Simulation summary

Task: estimate the SevenNet-0 (machine-learned potential) result for Ca4H6BrCl in No. 12 (under uniaxial strain of -3% in the [010] direction).
Answer: strain energy 2.498 meV/atom and uniaxial stress σ (positive in tension) -1.883 GPa